DFT results

With HSE06, we obtain for Co on Ti's site in anatase TiO2 (space group I41/amd) (charge -2, spin 3/2, about C2 symmetry, nucleus: Co with 6 O at 2.02 to 2.13 Å, part of the defect and with the most spin) (remark: transition-metal guests' couplings missed their lab check; the orbital term is left out, and may be large) an isotropic HFC a_iso for cobalt-59 of -167 MHz and an axial hyperfine interaction constant b for Co-59 (A∥ = a + 2b) of 26.7 MHz.